Simulation summary

crystal	symmetry	theory	result
Ta4FeGa	P4/mcc, tetragonal	r²SCAN	B0 201 GPa
YAuOSe	P21, monoclinic	r²SCAN	4p orbital population per Se atom (occupied states) 4.6; occupied Se 4p band centre relative to the VBM -2.63 eV
Li3CrH6	R-3c, rhombohedral	r²SCAN	3d orbital population per Cr atom (occupied states) 4.9; occupied Cr 3d band centre relative to the VBM -0.85 eV; 1s orbital population per H atom (occupied states) 1.4; occupied H 1s band centre relative to the VBM -2.21 eV
thortveitite-type In2Ge2O7	C2/m	r²SCAN	modulus of the germanium nuclear quadrupole coupling e²Qq/h 25.7 MHz; max. NQR freq. (Ge) 4.26 MHz
C6H14O9	C2/c	r²SCAN + SOC	spin splitting ΔEVB 0.00 meV; valence-band spin-splitting strength αv 0.00 eV Å; magnitude of the conduction-band spin splitting 0.00 meV; linear spin-splitting coefficient of the conduction band 0.00 eV Å
AcVOSe2	C2/m, monoclinic	r²SCAN	total ms (with SOC) 2.01 μB per formula unit
AgGaTeS	Cc, monoclinic	r²SCAN+rVV10	C44 27.8 GPa; C55 24.7 GPa; C66 13.6 GPa; C15 -5.8 GPa; C25 4.0 GPa; C35 -2.3 GPa
K2Cu3Zn(PO4)3F	P21/m, monoclinic	r²SCAN	B0 47 GPa
Ba3SrRu2O9	P-3m1, trigonal	r²SCAN	zz component of the Sr electric-field-gradient tensor in its principal axis system -4.75 ×10²¹ V/m²; asymmetry parameter of the electric field gradient at Sr 0.00; modulus of the strontium nuclear quadrupole coupling e²Qq/h 35.1 MHz; max. NQR freq. (Sr) 5.84 MHz; zz component of the Ru electric-field-gradient tensor in its principal axis system -0.92 ×10²¹ V/m²; asymmetry parameter of the electric field gradient at Ru 0.00
KC6O3NH2Cl2	P-1, triclinic	r²SCAN+rVV10 shifted to the HSE06 gap	calculated absorption onset energy minus bandgap 0.00 eV; direct absorption edge (α = 10 μm⁻¹) 2.37 eV; absorption coefficient at 589 nm from direct transitions 0.00 per μm; ideal solar cell efficiency η (thickness L = 0.5 μm, direct absorption) 15.7 %
K5OI2Br	Immm, orthorhombic	r²SCAN+rVV10	electron m* (∥ a) 0.37 mₑ; electron effective mass along the b axis 0.42 mₑ; electron effective mass along the c axis 0.42 mₑ
Y2Hf2O5Se2	I4/mmm, tetragonal	r²SCAN	shortest Hf–O distance 1.94 Å; shortest Y–O distance 2.49 Å; shortest Y–Se distance 2.96 Å
Pb2MgReO6	Fm-3m	r²SCAN	site-projected magnetic moment of Re 0.48 Bohr magnetons
Ta5Nb6Pd	Immm, orthorhombic	r²SCAN	bulk resistivity times mean free path along the axis where the product is largest 9.84 ×10⁻¹⁶ Ω m²
BaErFe4O7	C2	r²SCAN+U	me* 12.00 mₑ
Ca2MgAg	P4/mmm, tetragonal	r²SCAN	Ca 3d PDOS at EF (states/eV/Ca atom) 0.85; Ag 4d PDOS at EF (states/eV/Ag atom) 0.028